DFT results

When N on Si's site with added H near the interface of nitrided SiO2 on 4H-SiC(11-20) (2.3 Å into the 4H-SiC from interface 1) is calculated with TASK (remark: one site in one model; the passivant doesn't stay bonded at the defect; includes a wider rearrangement of the stack; its depth differs with its charge; the same calculation in HSE06 missed its lab check), the (+2/0) charge transition level above the VBM of 4H-SiC is 0.65 eV.